Simulation summary

We ran r2SCAN+rVV10 on ordered IrAsTe₀.₃₇₅Se₀.₆₂₅ (R3, rhombohedral) and found that its bulk modulus is 166 GPa.